First-principles data

We ran rVV10 on a two-dimensional crystal of Sn2ZnO3 (Pmn21) (1 layer) and found that its calculated bandgap energy is 2.1 eV.
We ran hybrid DFT (HSE06) on V_Ni⁰ (site 4 of 6) in Pt2Ni6Ge3Si5 (Pm) (32-atom cell, from the pure elements) (remark: doubtful: it includes the strain energy of another functional's geometry) and found that its E_f is 2.1 eV.
When Zr2Ti4NbN7 (R-3m) is calculated with DFT (r2SCAN), the ΔEf is -1.8 eV/atom.
When the ScAg3Zn2 (10-10) surface (P63/mmc) (11.6 Å film) is calculated with SevenNet-0 (machine-learned potential), the E_surf is 1.0 J/m^2.
When YScIn4N6 (C2/m) is calculated with mBJ, the hole effective mass mh* harmonically averaged over directions is 0.544 m₀.
We ran N12 on Se_S (site 3 of 5) in a sheet of Hf3Ti2S10 (1 in 20) and found that its ionization potential is 6.0 eV.
We ran hybrid DFT (HSE06) on Zr_Hf⁰ in HfZr2CrN4 (I-4m2) (32-atom cell, from the pure elements) (remark: doubtful: it includes the strain energy of another functional's geometry) and found that its E_f is -0.1 eV.
When Rh substituting for Pt in Pt2Si (I4/mmm) (1 in 16) is calculated with SOGGA11 (remark: doubtful: the cell's symmetry or starting geometry may have kept it from a lower structure), the density of electronic states g(E) within roughly 0.4 eV on either side of the Fermi level is 0.400 states/eV per atom.
We ran MACE-MPA-0 (machine-learned potential) on Be3HgTeS3 (R3m) and found that its B0 is 63 GPa.
We ran HSE06+D3 on a two-dimensional crystal of Al2Si2P3Br3 (P31m) (2 layers) (remark: doubtful) and found that its ionization potential is 6.7 eV.
We ran DFT-PBEsol on In2Al3As4Bi (I-4m2) and found that its average volume per atom is 27 Å^3/atom.
When V_Al⁰ in a sheet of AlOCl (24-atom cell) is calculated with DFT (LDA) (remark: doubtful), the WF is 7.9 eV.
We ran DFT (LDA) on Y3AuZn2Al3 (P-62m) (remark: doubtful: it includes the strain energy of another functional's geometry) and found that its ΔEf is -0.6 eV/atom.
We ran PET-OMat-S (machine-learned potential) on H_i⁰ in PtPdNi4 (F-43m) (24-atom cell, from the pure elements) and found that its E_f is 0.1 eV.
We ran DFT (r2SCAN) on a neutral Co-on-Pd antisite in Co2Pd (P-62m) (36-atom cell, Pd-rich) and found that its E_f is -0.1 eV.
We ran WC on NaTlO2 (I41/amd) (remark: doubtful: it includes the strain energy of another functional's geometry) and found that its ΔEf is -1.1 eV/atom.
When YZrN2 (P4/mmm) is calculated with hybrid DFT (HSE06) (remark: doubtful: it includes the strain energy of another functional's geometry), the ΔEf is -1.8 eV/atom.
When V_Ge⁰ in AgGeAsO5 (C2/c) (32-atom cell, from the pure elements) is calculated with DFT-PBEsol, the E_f is 7.2 eV.
We ran DFT (r2SCAN) on Mo_Ti (site 2 of 3) in TiTaC2 (R-3m) (25% Mo) and found that its density of electronic states g(E) within roughly 0.4 eV on either side of the Fermi level is 0.312 states/eV per atom.
We ran DFT (r2SCAN) on the Mg2HfO4 (100) surface (C2/m) (15.8 Å film) and found that its electron affinity (EA) is 2.0 eV.
When the Au2Ag3In2 (100) surface (C2/m) (9.6 Å film) is calculated with DFT-PBEsol, the E_surf is 0.9 J/m^2.
We ran DFT-PBEsol on Al_Pb in Sr2CaPbS4 (P2/m) (16.7% Al) and found that its calculated largest spacing between adjacent energy levels near the Fermi level is 1.600 eV and its calculated energy separation between the highest filled and lowest empty states is 0.134 eV.
When the Y3Sc2 (001) surface (C2/c) (12.4 Å film) is calculated with N12, the density of electronic states g(E) within roughly 0.2 eV on either side of the Fermi level is 2.049 states/eV per atom.
We ran PET-MAD-S 1.6+D3(BJ) (machine-learned potential) on Mg_Zn (next to 3 S and 1 Te) in Zn3S2Te (R3m) (1 in 12) and found that its ΔE_sub is -1.3 eV.
We ran DFT (LDA) on the Cs2AgVS4 (010) surface (Fddd) (17.4 Å film) and found that its calculated lowest direct band-gap energy E_dir is 0.921 eV.
We ran hybrid DFT (HSE06) on the Nb5Cu (110) surface (P4/mmm) (9.3 Å film) and found that its calculated bandgap energy is 0.0 eV.
We ran MS-B86bl on the (11-20) surface of BaGaSnH (P3m1) (11.3 Å film) and found that its electron affinity (EA) is 3.1 eV.
When K2Mg2AsSb (P4mm) is calculated with DFT-PBEsol, the VRH shear modulus G is 17.15 GPa, the Young's modulus E in the Hill approximation is 42.20 GPa, the C11 is 61.70 GPa, the C12 is 7.80 GPa, the C13 is 14.74 GPa and the C33 is 39.31 GPa.
We ran rSCAN on Rh_Si in ZrSiO4 (I41/amd) (25% Rh) and found that its calculated energy separation between the highest filled and lowest empty states is 0.779 eV.
We ran DFT (LDA) on Ra_Rb in RbCuO (I4/mmm) (1 in 12) (remark: doubtful) and found that its total spin moment ms of the cell is 0.038 μB and its maximum local spin moment is 0.001 μB.
When the CaSc4Ga5 (110) surface (P4/mmm) (4.8 Å film) is calculated with PET-OMAD-S (machine-learned potential), the E_surf is 1.1 J/m^2.
When a neutral Pt vacancy (4-fold site) in MgLa2Pt3Sn4 (P-4m2) (30-atom cell) is calculated with BEEF-vdW, the density of electronic states g(E) within roughly 0.4 eV on either side of the Fermi level is 0.441 states/eV per atom.